Relaxed structures from a DFT study of the gas-phase oxidative addition W(CO)5 + CH3OH → WH(CH3O)(CO)5

They can include metastable forms and fragments. Learned potentials proposed many of the starting structures.

A free molecule (6 C, 4 H, 6 O and 1 W atoms, singlet), relaxed in ωB97X-D3(BJ):
17
pbc="F F F"
W -0.231 0.19 -0.547
C 0.572 -1.035 2.143
H 0.965 -0.086 2.565
H 0.197 -1.637 2.991
H 1.437 -1.582 1.711
O -0.451 -0.829 1.213
C 1.609 -0.735 -0.892
O 2.61 -1.225 -1.119
C 0.955 1.595 0.437
O 1.617 2.374 0.936
C -1.396 -1.377 -1.347
O -2.009 -2.228 -1.78
C -2.116 0.944 0.059
O -3.126 1.32 0.408
C -0.345 1.687 -1.881
O -0.4 2.55 -2.644
H 0.114 0.073 -2.256
